First-principles data

NiPbNa₂O₄ (space group #10) / r2SCAN+U shifted to the HSE06 gap / long-wavelength refractive index 2.01 / high-frequency dielectric constant ε_∞ 4.05 / refractive index at 589 nm 2.09 / optical birefringence (λ → ∞) 0.189 / Δn at 589 nm 0.218 / energy at which direct absorption first reaches 1 per micrometre 3.21 eV
C₈H₂₄FeN₂Se₁₀Sn₄ (space group #82) / r2SCAN+rVV10 shifted to the HSE06 gap / long-wavelength refractive index 2.16 / high-frequency dielectric constant ε_∞ 4.66 / refractive index at 589 nm 2.50 / optical birefringence (λ → ∞) 0.035 / Δn at 589 nm 0.102 / energy at which direct absorption first reaches 1 per micrometre 2.06 eV
IrCa₃O₆ (space group #14) / r2SCAN shifted to the HSE06 gap / long-wavelength refractive index 2.33 / high-frequency dielectric constant ε_∞ 5.45 / refractive index at 589 nm 2.77 / optical birefringence (λ → ∞) 0.098 / Δn at 589 nm 0.283 / energy at which direct absorption first reaches 1 per micrometre 2.21 eV
Na₃SiTe₃ (space group #14) / r2SCAN+rVV10 shifted to the HSE06 gap / long-wavelength refractive index 2.39 / high-frequency dielectric constant ε_∞ 5.73 / refractive index at 589 nm 2.61 / optical birefringence (λ → ∞) 0.145 / Δn at 589 nm 0.168 / energy at which direct absorption first reaches 1 per micrometre 2.83 eV
Ni₂ScYSb₂ (space group #6) / r2SCAN shifted to the HSE06 gap+SOC / long-wavelength refractive index 4.13 / high-frequency dielectric constant ε_∞ 17.0 / refractive index at 589 nm 4.34 / optical birefringence (λ → ∞) 0.022 / Δn at 589 nm 0.084 / energy at which direct absorption first reaches 1 per micrometre 1.18 eV
Bi₂Sr₃Na₃Sb (space group #189) / r2SCAN shifted to the HSE06 gap+SOC / long-wavelength refractive index 3.10 / high-frequency dielectric constant ε_∞ 9.64 / refractive index at 589 nm 4.01 / optical birefringence (λ → ∞) 0.054 / Δn at 589 nm 0.669 / energy at which direct absorption first reaches 1 per micrometre 0.95 eV
CsPb2NpO6 (space group R3) / r2SCAN shifted to the HSE06 gap+SOC / long-wavelength refractive index 2.15 / high-frequency dielectric constant ε_∞ 4.64 / refractive index at 589 nm 2.41 / optical birefringence (λ → ∞) 0.130 / Δn at 589 nm 0.162 / energy at which direct absorption first reaches 1 per micrometre 2.12 eV
C₅H₆N₆ (space group #13) / r2SCAN+rVV10 shifted to the HSE06 gap / long-wavelength refractive index 1.70 / high-frequency dielectric constant ε_∞ 2.87 / refractive index at 589 nm 1.72 / optical birefringence (λ → ∞) 0.134 / Δn at 589 nm 0.144 / Abbe value 42
DyLa₂K₃Te₆ (space group #12) / r2SCAN+rVV10 shifted to the HSE06 gap / long-wavelength refractive index 2.46 / high-frequency dielectric constant ε_∞ 6.04 / refractive index at 589 nm 2.74 / optical birefringence (λ → ∞) 0.164 / Δn at 589 nm 0.280 / energy at which direct absorption first reaches 1 per micrometre 2.77 eV
CrAgGeSe₃ (space group #63) / r2SCAN shifted to the HSE06 gap / long-wavelength refractive index 3.49 / high-frequency dielectric constant ε_∞ 12.1 / refractive index at 589 nm 4.58 / optical birefringence (λ → ∞) 0.308 / Δn at 589 nm 0.950 / energy at which direct absorption first reaches 1 per micrometre 1.63 eV
Ru₆Ca₄O₁₉ (space group #197) / r2SCAN shifted to the HSE06 gap / long-wavelength refractive index 2.85 / high-frequency dielectric constant ε_∞ 8.13 / refractive index at 589 nm 3.73 / energy at which direct absorption first reaches 1 per micrometre 1.79 eV / calculated E_onset − E_g 0.01 eV / energy at which direct absorption first reaches 10 per micrometre 2.00 eV
RbCrGeSe3 (space group P21/m) / r2SCAN+rVV10 shifted to the HSE06 gap / long-wavelength refractive index 2.95 / high-frequency dielectric constant ε_∞ 8.70 / refractive index at 589 nm 3.43 / optical birefringence (λ → ∞) 0.790 / Δn at 589 nm 1.338 / energy at which direct absorption first reaches 1 per micrometre 1.41 eV
KAtBr4 (space group I4/mcm) / r2SCAN+rVV10 shifted to the HSE06 gap / long-wavelength refractive index 2.20 / high-frequency dielectric constant ε_∞ 4.85 / refractive index at 589 nm 2.42 / optical birefringence (λ → ∞) 0.361 / Δn at 589 nm 0.482 / Abbe value 6.4
InCuNa₂F₇ (space group #62) / r2SCAN shifted to the HSE06 gap / long-wavelength refractive index 1.42 / high-frequency dielectric constant ε_∞ 2.02 / refractive index at 589 nm 1.43 / optical birefringence (λ → ∞) 0.028 / Δn at 589 nm 0.032 / Abbe value 71
Ca3SF3 (space group R-3) / r2SCAN shifted to the HSE06 gap / long-wavelength refractive index 2.03 / high-frequency dielectric constant ε_∞ 4.12 / refractive index at 589 nm 2.70 / optical birefringence (λ → ∞) 0.048 / Δn at 589 nm 0.550 / energy at which direct absorption first reaches 1 per micrometre 2.18 eV
Si₅H₈Cl₄ (space group #82) / r2SCAN+rVV10 shifted to the HSE06 gap / long-wavelength refractive index 1.85 / high-frequency dielectric constant ε_∞ 3.43 / refractive index at 589 nm 1.90 / optical birefringence (λ → ∞) 0.057 / Δn at 589 nm 0.059 / Abbe value 27